[r2SCAN+rVV10] MnF2(110) deposited on Si(111), lattice match 4: shortest interatomic distance across the interface = 1.74 Å
[r2SCAN+rVV10] P63/mmc Zr(0001) on P63/mmc WS2(0001), fit 2: shortest interatomic distance across the interface = 2.58 Å, interface dipole = -0.133 eV
[r2SCAN+rVV10] MnGa(001) deposited on Al4C3(0001): shortest interatomic distance across the interface = 2.18 Å
[r2SCAN+rVV10] TiSi2(021) [Cmcm] deposited on Ca2AsI(0001): shortest interatomic distance across the interface = 2.69 Å, interface dipole = 0.605 eV
[r2SCAN+rVV10] Ti2InN(0001) deposited on Si(100): shortest interatomic distance across the interface = 2.49 Å, interface dipole = 0.248 eV
[r2SCAN+rVV10] Ag(111) deposited on As2O5(101): shortest interatomic distance across the interface = 2.26 Å, interface dipole = -1.24 eV
[r2SCAN+rVV10] V3Sn(100) deposited on polar orthorhombic ZrO2(100): shortest interatomic distance across the interface = 1.92 Å, interface dipole = -0.512 eV
[r2SCAN+rVV10] NiB(010) deposited on zinc-blende BN(100): shortest interatomic distance across the interface = 1.74 Å, interface dipole = 0.411 eV
[r2SCAN+rVV10] cubic ZnS(100) deposited on Cu3VS4(100), lattice match 2: shortest interatomic distance across the interface = 2.25 Å
[r2SCAN+rVV10] Nb3Pt(110) deposited on KBiS2(10-14): shortest interatomic distance across the interface = 2.39 Å, interface dipole = 1.40 eV
[r2SCAN+rVV10] TiAl3(001) deposited on CaCN2(01-12): shortest interatomic distance across the interface = 2.19 Å, interface dipole = 2.07 eV
[r2SCAN+rVV10] hexagonal Co(0001) deposited on As2Se3(010): shortest interatomic distance across the interface = 2.31 Å, interface dipole = 0.294 eV
[r2SCAN+rVV10] R-3m AgScO2(01-12) on F-43m BP(100): shortest interatomic distance across the interface = 1.38 Å, interface dipole = -1.60 eV
[r2SCAN+rVV10] Cu(111) deposited on SrCaGe(100): shortest interatomic distance across the interface = 2.71 Å, interface dipole = 2.65 eV
[r2SCAN+rVV10] Ti3Al(0001) deposited on cubic GeTe(100): shortest interatomic distance across the interface = 2.66 Å, interface dipole = -0.218 eV
[r2SCAN+rVV10] Fm-3m NdSb(100) on P-4m2 InGaSb2(001) [zincblende (100)]: shortest interatomic distance across the interface = 3.14 Å, interface dipole = -0.381 eV